Computed values

methylated a-SiO₂ slab modeling SiOCH, bearing 2.8 Si-CH₃ groups and 1.4 OH groups per nm², reaction O-[C6H15Si]* + Ru(EtCp)2 → O-Ru(EtCp)* + [C6H15Si]EtCp (Ru(EtCp)2 = bis(ethylcyclopentadienyl)ruthenium) at a full inhibitor layer of (tert-butyl)(dimethylamino)dimethylsilane (bound by SiMe2(tBu)(NMe2) + H* → SiC6H15* + C2H7N; 0.7 per nm²), 1.45 nm² cell, gas at 10 Pa; transition-state theory on rev-vdW-DF2//r²SCAN+rVV10 (remark: not checked against measurements; a structure isn't fully relaxed; from a constrained structure, not a true saddle; one patch of a glass that a learned potential made; the slab may have a lower form; with estimated vibrations); log10 of the forward rate constant from the adsorbed state (s⁻¹) at 250 °C -19.8
2H-MoSe2 (P63/mmc) with Ta on 12.5% of the Mo sites (2.0×10²¹ cm⁻³), bulk layered crystal, periodic array of neutral dopants, at the undoped r2SCAN+rVV10 lattice, no spin-orbit coupling; TASK on r²SCAN+rVV10 geometries (remark: not checked against measurements); atom-projected weight of Ta at the conduction band edge EC 1.2 %; CBM spin splitting (minority − majority) 0.022 eV
MoSi2, (2 1 -1) surface, C11b structure, unreconstructed, vicinal to (110), third lowest-energy edge termination in PBEsol at midway chemical potentials, whose least coordinated atom is Mo with 5 neighbours, with 1 fewer Si atom per period than the crystal and its terraces would have; RPBE on rescaled PBEsol geometries (remark: not checked against measurements); vacuum work function 3.53 eV
GaN [P63mc], wurtzite structure, in shear on (0001) along [2-1-10], other stresses relaxed; DFT (PBEsol) (remark: the same calculation in r2SCAN missed its lab check); theoretical shear strength at the first true-stress peak 17.9 GPa
HfCp(NMe2)3 adsorbed on W(110), with half a layer of O in threefold hollows (2×1), coverage 0.88 per nm², reacted: split into HfC9H17N2 (on O and W) and C2H6N (on W), 1 Hf-N bond opened; vdW-DF2 (remark: not checked against measurements; the product may have another structure in this method; other products may be lower); reactive adsorption energy E_ads vs. gas-phase adsorbate (more negative = stronger binding) -1.61 eV
amorphous oxide of In and Zn in the atomic ratio 1:1, O atom (bonded to 1 In and 4 Zn; 4.00 Å from the defect) at an O vacancy holding one H (charge +1; as H on metal; the missing O was bonded to 1 In and 3 Zn; nearest metals Zn at 1.9 Å, Zn at 2.0 Å, Zn at 2.2 Å, In at 2.4 Å and Zn at 3.0 Å); r2SCAN meta-GGA (remark: not checked against measurements; a learned potential made the glass; without the cell's charged background, about 0.2 eV higher per unit of positive charge; with the core hole its sign may differ); initial-state chemical shift of the O 1s binding energy from its mean in the defect-free film -0.45 eV; change in the atom's initial-state O 1s binding energy on introducing the defect -0.08 eV
intermediate of the gas-phase silylation Pt(CH3)2(cod) + SiH4 → Pt(SiH3)(CH3)(cod) + CH4, singlet, whose only reacting bonds are the old Pt-C and the new Pt-Si; cod: 1,5-cyclooctadiene; ωB97X-D3(BJ); entropy relative to the separated reactants at 298 K and 1 bar -147.8 J/(mol K); length of the extra platinum-hydrogen bond connecting the two reaction partners 1.61 Å; Mayer bond order of the extra platinum–hydrogen bond connecting the two reactant fragments 0.73; net Hirshfeld charge on the first reactant moiety 0.18 e
amorphous In-Ga-Zn-O (In:Ga:Zn = 5:1:6), Zn atom (bonded to 4 O; to 5 O without the defect; 3.77 Å from the defect) at an O vacancy (charge 0; the missing O was bonded to 1 In, 1 Ga and 1 Zn; nearest metals Zn at 1.5 Å, Ga at 1.7 Å, In at 2.7 Å, Zn at 3.2 Å and Zn at 3.4 Å); r2SCAN meta-GGA (remark: not checked against measurements; a learned potential made the glass; it may ionize in a larger cell; with the core hole its sign may differ); initial-state chemical shift of the Zn 1s binding energy from its mean in the defect-free film 0.07 eV; change in the atom's initial-state Zn 1s binding energy on introducing the defect 0.12 eV
an α-In2Se3-type monolayer of In2S3, at +4% biaxial strain, uniform polarization reversal at fixed lattice, starting with the fourfold metal below and sixfold above, s is the path length over all atoms; r²SCAN+rVV10 (remark: not checked against measurements); energy relative to the start at s = 0.29 Å 6.3 meV per 5-atom cell; energy relative to the start at s = 0.59 Å 19.6 meV per 5-atom cell; energy relative to the start at s = 0.9 Å 37.9 meV per 5-atom cell; energy relative to the start at s = 1.2 Å 55.3 meV per 5-atom cell; energy relative to the start at s = 1.5 Å 68.6 meV per 5-atom cell; energy relative to the start at s = 1.82 Å 76.8 meV per 5-atom cell
aqueous conversion of [Bi(C5H7O2)(H2O)6]²⁺ (square antiprismatic, singlet, ligand bound by 2 carbonyl O) to [Bi(C5H7O2)(H2O)3]²⁺ (square pyramidal, singlet, ligand bound by 2 carbonyl O), balanced by liquid water; ligand, in any protonation state: acetylacetonate; r²SCAN-D4/SMD//B3LYP-D4 with no outer waters (remark: not checked against measurements); change in standard Gibbs free energy at 25 °C 6.8 kJ/mol
ferroelectric orthorhombic (Pca2_1) HfO₂ with 3.12% uncompensated oxygen vacancies (per O site), (001) film at +2% biaxial strain, Hf32O62 cell; r2SCAN meta-GGA (remark: not checked against measurements); a-axis length 5.350 Å; lattice parameter b 5.128 Å; lattice parameter c 4.985 Å
amorphous form of InGaZnO₄, In atom (neighbours O at 2.09, 2.11, 2.17, 2.19 and 2.24 Å; nearest metal Ga at 2.93 Å; 2.75 Å from the defect) at interstitial H (charge 0; as H on metal; nearest metals Zn at 1.7 Å, Ga at 2.4 Å, In at 2.7 Å, Zn at 2.8 Å and Ga at 2.9 Å); HSE06 on r²SCAN geometries (remark: a learned potential made the glass; the structure isn't a minimum in HSE06; this method's Ga and In couplings were 30 to 70% too small in two measured radicals; the isotropic part lacks core polarization; this form is never the stable one in HSE06); ¹¹⁵In Fermi contact hyperfine coupling -53.6 MHz; smallest-magnitude principal value of the ¹¹⁵In hyperfine tensor -51.9 MHz; second-strongest principal hyperfine coupling to the indium-115 nucleus -52.7 MHz; strongest principal hyperfine coupling to the indium-115 nucleus -56.3 MHz